Computed values

According to DFT-PBEsol, BaFe₂OS₂ (Pmmn) has a net spin moment of 1.32 μB/atom.
According to DFT-PBE, HfNi12Ga3 (P4/mmm) has a net spin moment of 0.13 μB/atom.
According to DFT-PBE, Na2Ti2Sb2O (I4/mmm) has a net spin moment of 0.05 μB/atom.
According to DFT-PBE, CdMnBi₂ (P4/nmm) (remark: not the ground state) has a net spin moment of 0.88 μB/atom.
According to LAK, Co₂RuAl (Fm3̄m) has a net spin moment of 1.22 μB/atom.
According to WC, Ti₂Nb₃CrN₆ (P3m1) (+2% uniaxial strain along [11-20], other dimensions held) has a net spin moment of 0.19 μB/atom.
According to rev-vdW-DF2, PtSnV2Se8 (P3m1) (+1% biaxial strain in the (0001) plane) has a net spin moment of 0.19 μB/atom.
According to DFT-PBEsol, MnCoS₂ (R3̄m) (-2% uniaxial strain along [0001]) has a net spin moment of 1.11 μB/atom.
According to DFT-PBE, BaCoSnSe₄ (I4̄) has a net spin moment of 0.43 μB/atom.
According to BLYP, Fe₂CoMn (R3m) (remark: doubtful) has a net spin moment of 0.91 μB/atom.
According to SCAN, YReFe₂Si₂ (Cmmm) (on the lattice of YReRu2Si2) has a net spin moment of 0.79 μB/atom.
According to DFT-r2SCAN, LuV₄Co₃O₁₂ (C2/m) has a net spin moment of 0.11 μB/atom.